- RbCs$_2$F$_3$ [I4/mmm]: DFT (r2SCAN) highest lattice vibrational frequency 261 cm-1, highest zone-center longitudinal optical phonon frequency 261 cm-1, phonon band centre 111 cm-1, Debye characteristic temperature from the first moment of the phonon spectrum 214 K, largest gap in the vibrational density of states (VDOS) 0 cm-1, ZPE 20.7 meV per atom
- HfPdAs [P-62m]: DFT (r2SCAN) 1D u$_{rms}$(Hf) at 0 K 0.034 Å, 1D u$_{rms}$(Pd) at 0 K 0.040 Å, 1D u$_{rms}$(As) at 0 K 0.039 Å
- Ga$_2$Al$_4$O$_{10}$ [Pnnm]: hybrid DFT (HSE06) high-frequency dielectric constant ε$_∞$ 2.73, real part of the refractive index 1.65, Δn 0.084, below-gap reflectance 0.060, electronic polarizability 16.8 Å³ per formula unit
- RhNbO4 [I41md]: DFT (r2SCAN) volume 11.2 Å³/atom
- Ta$_3$SBr$_7$ [Cm]: r2SCAN+rVV10 root-mean-square displacement of tantalum atoms along a at 298 K 0.077 Å, rms vibrational amplitude of Ta in the b direction at 298 K 0.076 Å, √⟨u_c²⟩ of Ta at 298 K 0.090 Å, root-mean-square displacement of sulfur atoms along a at 298 K 0.092 Å, rms vibrational amplitude of S in the b direction at 298 K 0.091 Å, √⟨u_c²⟩ of S at 298 K 0.096 Å
- MgRuO4 [P21/c], at 300 K: DFT (r2SCAN) lattice thermal conductivity κ$_L$ in the a direction 6.7 W/m·K, phonon thermal conductivity along b 9.2 W/m·K, κ$_L$,c 12 W/m·K
- Ba2TmInSe5 [Cmc21]: r2SCAN and r2SCAN+rVV10 ω$_{LO}$,max 252 cm-1
- IrSc$_3$O$_6$ [R$\bar{3}$], p-type carriers: HSE06 + spin-orbit coupling (remark: The holes are so heavy that they may hop rather than move in bands, which the calculation assumes) Seebeck coefficient at 300 K and a carrier concentration of 1e+18 cm⁻³ 793 uV/K, Seebeck coefficient at 300 K and a carrier concentration of 1e+19 cm⁻³ 594 uV/K, Seebeck coefficient at 300 K and a carrier concentration of 1e+20 cm⁻³ 396 uV/K, Seebeck coefficient at 300 K and a carrier concentration of 1e+21 cm⁻³ 195 uV/K
- Ge$_2$As$_2$Se$_5$ [P$\bar{3}$m1]: r2SCAN+rVV10 calculated minimum direct energy gap 0.56 eV
- RuP$_2$O$_7$ [P$\bar{1}$], T = 300 K: DFT (r2SCAN) a-axis lattice thermal conductivity of a single 100 nm grain 6.4 W/m·K, grain-interior phonon thermal conductivity parallel to b at 100 nm grain size 5.2 W/m·K, κ$_L$ along c in a single 100 nm grain 4.4 W/m·K
- lead zirconate [P4mm]: DFT (r2SCAN) energy above hull (E$_{hull}$) 48 meV per atom, E$_{coh}$ 6.10 eV atom⁻¹, theoretical density 7.86 g cm⁻³, energy of formation including the spin-orbit interaction -2.632 eV atom⁻¹ [experimental value: PbZrO3 (Pbam): density 8.3 g/cm³]
- InFeBa$_2$O$_5$ [Imma]: r2SCAN+U dω_max/dP 5.9 cm-1/GPa, −d ln ω$_{max}$/d ln V 0.83, minimum Grüneisen coefficient of vibrational modes with wavenumbers of at least 50 cm-1 -0.31, bulk modulus (K) 107 GPa
- Ni$_4$ZrHf$_2$Sb$_4$ [I$\bar{4}$2m]: DFT (r2SCAN) (remark: signs depend on the cell's orientation) nonlinear optical coefficient d$_{14}$ -121 pm/V
- Lu2S3 [R-3c]: DFT (r2SCAN) high-frequency dielectric constant ε$_∞$ 5.79, ionic dielectric constant 9.12, real part of the refractive index 2.41, Δn 0.016, below-gap reflectance 0.170, electronic polarizability 17.4 Å³ per formula unit
- perovskite VRbF$_3$, T = 300 K: r2SCAN+U third-order anharmonic force in classically sampled thermal configurations as a percent of the harmonic force 22, percentage contribution of four-phonon processes to the scattering of heat-carrying phonons 15, Wigner coherence term as a percentage of total κ$_L$ 6
- barium orthogermanate [P2$_1$/c], p-type carriers: r2SCAN + spin-orbit coupling Seebeck coefficient at 300 K and a carrier concentration of 1e+18 cm⁻³ 674 uV/K, Seebeck coefficient at 300 K and a carrier concentration of 1e+19 cm⁻³ 476 uV/K, Seebeck coefficient at 300 K and a carrier concentration of 1e+20 cm⁻³ 281 uV/K, Seebeck coefficient at 300 K and a carrier concentration of 1e+21 cm⁻³ 110 uV/K